Computed values

C8H6Se2 (space group P21/c, monoclinic), at p = 2 GPa | r²SCAN+D3(BJ) | harmonic average of the effective mass of holes over crystal directions: 1.713 mₑ
ordered Hg0.5Zn0.5O (space group R-3m, rhombohedral), -2.4% biaxial (10-10) strain at constant perpendicular cell length | r²SCAN (remark: doubtful) | harmonic average of the effective mass of holes over crystal directions: 1.214 mₑ
HgSc4As4Se (space group R3m, rhombohedral) | BLYP (remark: doubtful) | harmonic average of the effective mass of holes over crystal directions: 2.616 mₑ
C2N2O6S2 (space group C2/c, monoclinic), at p = 6 GPa | LDA (remark: doubtful) | harmonic average of the effective mass of holes over crystal directions: 3.546 mₑ